HSE06 hybrid DFT predicts that a (100) slab of Hf4RhPd (Cmmm) (t_film = 6.9 Å) has a density of electronic states g(E) within roughly 0.2 eV on either side of the Fermi level of 0.636 states/eV per atom. r2SCAN meta-GGA predicts that a sheet of HfTa2Se6 (C2/m) (1 layer) has a density of electronic states g(E) within roughly 0.2 eV on either side of the Fermi level of 0.503 states/eV per atom. r2SCAN meta-GGA predicts that a (110) slab of La2ScAg (P4mm) (t_film = 15.1 Å) has a density of electronic states g(E) within roughly 0.2 eV on either side of the Fermi level of 1.218 states/eV per atom. DFT (PBEsol) gives PtAu3 (Pmmm) a density of electronic states g(E) within roughly 0.2 eV on either side of the Fermi level of 0.387 states/eV per atom and an average Fermi velocity of 7.628 10⁵ m/s. r2SCAN meta-GGA predicts that the (010) surface of CoGa2 (Cmcm) (12.6 Å film) has a density of electronic states g(E) within roughly 0.2 eV on either side of the Fermi level of 0.385 states/eV per atom. DFT (PBEsol) predicts that a (100) slab of UNi2P2 (I4/mmm) (t_film = 3.7 Å) has a density of electronic states g(E) within roughly 0.2 eV on either side of the Fermi level of 1.685 states/eV per atom, a spin polarisation near the Fermi level of 52.99 % and a maximum local spin moment of 1.998 Bohr magnetons. HSE12s+SOC gives a thin (110)-oriented layer of TiMo2 (approx. thickness 11 Å, Nb instead of the outermost Ti) (remark: doubtful) a density of electronic states g(E) within roughly 0.2 eV on either side of the Fermi level of 0.621 states/eV per atom. DFT (PBEsol) gives a (100) slab of eta-AuSn4 (Ccce) (t_film = 6.6 Å) (remark: doubtful: the k-mesh, or the interpolation on it, may be too coarse) a density of electronic states g(E) within roughly 0.2 eV on either side of the Fermi level of 0.377 states/eV per atom.